Calculated properties

| Formula | Space group | Case | Functional | Remark | Result |
|---|---|---|---|---|---|
| Br4H4Hf4STe3 | R3m | - | r2SCAN+D3(BJ) | - | orientationally averaged effective hole mass (harmonic average) 0.648 mₑ; ΔE_mix vs. R3m HfSHBr and R3m HfTeHBr 2.512 meV atom⁻¹ |
| I2NbSeTe | C2/m | - | r2SCAN+D3(BJ) | - | orientationally averaged effective hole mass (harmonic average) 1.212 mₑ |
| Al2Se5 | C2/m | 2D form, 4 layers | TASK | - | orientationally averaged effective hole mass (harmonic average) 0.758 mₑ |
| HfS2Cl2 | C2/m | - | DFT-r2SCAN | - | orientationally averaged effective hole mass (harmonic average) 2.063 mₑ; median optical transition energy 7.152 eV |
| O6PbSr4 | R-3c | - | MS2 | doubtful | orientationally averaged effective hole mass (harmonic average) 2.241 mₑ |
| Tl3SbAs2Te6 | C2/m | - | DFT-r2SCAN | doubtful | orientationally averaged effective hole mass (harmonic average) 0.190 mₑ |
| Bi2S3Sb2Se3 | Pmc21 | - | rVV10 | - | orientationally averaged effective hole mass (harmonic average) 0.464 mₑ |
| SrBiSe2F | P4/nmm | sheet, 1 layer | rVV10 | - | orientationally averaged effective hole mass (harmonic average) 0.143 mₑ |
| AsS2 | C2 | 2D form, 1 layer | r2SCAN+D3(BJ) | - | orientationally averaged effective hole mass (harmonic average) 0.535 mₑ |
| LaTeO4F | C2/m | - | HISS | doubtful | orientationally averaged effective hole mass (harmonic average) 4.245 mₑ |
| Bi3SbSi6S18 | P3 | - | DFT-r2SCAN | doubtful | orientationally averaged effective hole mass (harmonic average) 1.284 mₑ |
| PdSeO3 | C2/m | - | HISS | doubtful: differences from other cells or methods may come from unequal k-meshes, smearings or other settings | orientationally averaged effective hole mass (harmonic average) 2.348 mₑ |
| Au2O3Si | Cc | - | DFT (LDA) | doubtful: it relaxed to a cell whose proportions differ from the given one's by over 8% | orientationally averaged effective hole mass (harmonic average) 1.090 mₑ |
| Ge2O12SiZn6 | P1 | - | DFT-PBEsol | - | orientationally averaged effective hole mass (harmonic average) 3.413 mₑ; Voigt–Reuss–Hill shear modulus 30.17 GPa; aggregate Young's modulus Y (VRH) 83.57 GPa; highest Gamma-point phonon wavenumber of the calculated cell 905.0 cm⁻¹; ΔE_mix vs. R-3 Zn2SiO4 and R-3 Zn2GeO4 2.908 meV atom⁻¹; Poisson's ratio (Hill) 0.385 |
| AlAs4GaIn3Sb | Cm | - | DFT-r2SCAN | doubtful: the gap is so narrow that the bands may be inverted | orientationally averaged effective hole mass (harmonic average) 0.070 mₑ |
| Cd2HgS2Te | Imm2 | - | DFT-HSE06 | doubtful | orientationally averaged effective hole mass (harmonic average) 0.239 mₑ |